First-principles data

crystal	case	functional	remark	result
β-Si3N4(0001) with 6.0 NH2/nm² and 6.0 NH/nm²	band of the Si-N stretch of NH2 bonded to Hf and Si (the lower in wavenumber of 2 such; one mode per cell) at the reacting site after the step N-H* + N-Hf(NH2)3* → (N)2Hf(NH2)2* + NH3 (earlier: HfCl4 binds at N-H and loses Cl as HCl, then NH3 replaces the grafted group's Cl with NH2, releasing HCl (three times)), in-plane cell area of 1.5 nm²	r2SCAN+rVV10	such values missed their lab check in r2SCAN+rVV10; the product may have lower forms	ω_harm 761 cm⁻¹
vapor-phase oxidative addition (OA) step Rh(CH2CHCH2)(CO) + CH3OH → RhH(CH2CHCH2)(CH3O)(CO)	-	ωB97X-D3(BJ)	-	Hirshfeld charge at the Rh center of the product 0.40 e
a-SiO2 on a-InGaZnO4 (model 2)	O atom (bonded to 2 Si at 1.61 to 1.65 Å with an angle of 142°; 2.7 Å from the defect's centre; 1.0 Å into the amorphous SiO2 from the interface) at an O vacancy with added N (charge 0; spin moment 1 μB; 1.8 Å into the amorphous SiO2 from the interface) in a stack	r2SCAN ΔSCF on HSE06 geometries	atoms' shifts narrowly missed their lab check; one small model of the interface; the mean of any spin-split line; includes this model's interface dipole	ΔEB(O 1s) referenced to the average line position inside the a-InGaZnO4 layer without the defect 1.34 eV
am-InGaZnO4 with a surface OH concentration of 6.9 per nm²	surface Ga atom (bonded to 3 O, and to N of the adsorbate; 1.5 Å below the adsorbate-free surface's top heavy atom) beside the adsorbed product of the step O-SnMe(NMe2)2* + H2O → O-SnMe(NMe2)(OH)* + HNMe2 (earlier: SnMe(NMe2)3 binds at O-H and loses NMe2 as HNMe2), at a coverage of 0.86/nm²	HSE06 ΔSCF on r2SCAN+rVV10 geometries	its lab check passed, but had no case like this; one small patch, and a learned potential made the glass; the surface is metastable, as it has a lower form; its calibration, in a metal, may not carry over; the product may have lower forms	Ga 2p3/2 BE (vs. E_vac of the adsorbate-free surface, one-point calibration to experiment) 1122.42 eV
MgO(111) bearing 13.1 bridging OH per nm²	band of the O-H stretch of weakly hydrogen-bonded OH bonded to Hf and three Mg (the higher in wavenumber of 2 such; one mode per cell) at the reacting site after the step O-H* + Hf(NMe2)4 → O-Hf(NMe2)3* + HNMe2, in-plane cell area of 0.9 nm²	PBEsol	such values missed their lab check in r2SCAN+rVV10; the product may have lower forms	ω_harm 3632 cm⁻¹
CH3CH2OH* → CH3CH2O* + H* on Mo(110) already carrying 5.3 × 10¹⁴ I adatoms/cm²	in-plane cell area 1.12 nm²	rev-vdW-DF2	not checked against measurements; the layer rearranges into a higher form than its reference, and a lower one may exist	reaction energy relative to isolated adsorbed species, without coadsorbate interactions -1.01 eV
LiF(100)	ligand transfer F* + Hacac → acac* + HF, which hands acac to a top Li atom (originally bonded to 5 F), 1.18 nm² cell	ωB97M-V//r2SCAN+rVV10	not checked against measurements; other bonds change too; the ligand ends on another atom	net reaction energy including product desorption, relative to the separated reactants 0.95 eV
clean m-HfO2(001)	O atom (bonded to C, and to 2 Hf of the surface) of intact adsorbed CoCp(CO)2, at a coverage of 0.95/nm²	r2SCAN ΔSCF on r2SCAN+rVV10 geometries	not checked against measurements; the surface is metastable, as it has a lower form; a bond of the surface opens	initial-state part of the O 1s shift (relative to O bonded to C in gaseous CoCp(CO)2) -0.01 eV